First-principles data

r2SCAN+U run on ULiO3 in No. 161 finished: formation energy = -3.17 eV/atom; vs lab value: formation enthalpy = -1522.3 kJ/mol (298.15 K)
DFT-r2SCAN run on NbO(PO4) in Pna21 finished: formation energy = -2.69 eV/atom